Crystal	Space group	Case	Theory	Remark	Equilibrium activation energy of diffusion by N vacancies, from its most stable site (Ta-rich) [eV]	Equilibrium activation energy of diffusion by N vacancies, from its most stable site (N-rich) [eV]
TaN	P-6m2	dissolved Sn, rich limits set by the pure elements or spontaneous vacancies, ignoring other compounds	optB86b-vdW on r2SCAN geometries	the same calculation in r2SCAN missed its lab check; may not be converged with the cell's size; this route is in doubt	10.35	18.36